Simulation summary

compound, space group, experimental value, functional, surface energy [J/m2]
wurtzite GaAs(11-20) surface, "P63mc, #186", "GaAs (zinc-blende, F-43m): surface energy = 0.86 J/m² ((110) face)", r2SCAN+rVV10, 0.8